Computed values

Task: estimate the a calculation of the electrons' pair interaction (RPA screening on LDA's bands, with Morel-Anderson retardation) result for ScMo (space group Pm-3m, no. 221).
Answer: renormalized Coulomb parameter μ* at a phonon frequency of 25 meV 0.16

Q: What does a calculation of the electrons' pair interaction (RPA screening on LDA's bands, with Morel-Anderson retardation) give for AlTi2V2N3 (space group P63/mmc, no. 194)?
A: The renormalized Coulomb parameter μ* at a phonon frequency of 25 meV is 0.13.